Calculated properties

We ran PBE0-D3(BJ)//ωB97X-D3(BJ) on the gas-phase dissociative ionization e⁻ + ZnMe(OSiMe3) → Zn(OSiMe3) + CH3⁺ + 2 e⁻ (remark: not checked against measurements) and found that its thermodynamic threshold (T = 0 K) is 13.17 eV.